First-principles data

compound  system  functional  remark  E_a,app (from the gas-phase reactant) [eV]  coverage-induced shift of the transition-state energy from its clean-surface value, both relative to the gas phase [eV]
surface reaction MoO2Cl2_ad → MoO2Cl_ad + Cl_ad on Si-terminated MoSi2(112) (tetragonal phase) in the presence of 7.3 coadsorbed H per nm²  lateral cell area: 1.24 nm²  optB88-vdW//rev-vdW-DF2  the same calculation in rev-vdW-DF2 missed its lab check on clean surfaces' barriers; the surface itself rearranges; the layer rearranges into a higher form than its reference, and a lower one may exist  -2.76  0.04